HSE run on Al(SO₄)F (P2₁2₁2₁) finished: computed band gap = 8.48 eV
r²SCAN run on TiTaTc (P3m1) finished: density = 11.22 g/cm³, energy above competing phases = 109 meV/atom, cohesive energy = 6.62 eV/atom, states at Fermi level = 0.91 per eV per atom
r²SCAN run on RbNa3O2 (P4/nmm), metal: Na finished: reduction limit against Na = 0.47 V, capacity for Na of the first step of reduction = 80 mAh/g, oxidation limit against Na = 1.39 V, capacity for Na of the first step of oxidation = 144 mAh/g
a fit to the RPA's screening (on r²SCAN's bands) run on LaAuSeS (Pbcm) finished: inverse range of the screening = 1.32 Å⁻¹
an optimally tuned hybrid with spin-orbit coupling run on KTaF₆ (Fm3̄m) finished: computed band gap = 12.92 eV
r²SCAN+rVV10 run on ordered HgIn₀.₅Ga₁.₅Te₄ (P4̄) finished: volume = 32.5 Å³/atom
r²SCAN+U run on VSbO₃ (Pnma) finished: magnetic moment = 0.40 μB/atom
r²SCAN run on Li₂PbO₂ (Imm2) finished: formation energy = -1.60 eV/atom
HSEsol run on Tl2PbBr6 (Fm-3m) finished: volume = 32.1 Å³/atom
GGA-PBE run on calcite-type LuBO₃ finished: computed band gap = 4.99 eV
GGA-PBE run on Li₃AlSb₂ (I4̄2d) finished: magnetic moment = 0.00 μB/atom
r²SCAN run on cubic Na₃SbSe₄ finished: magnetic moment = 0.00 μB/atom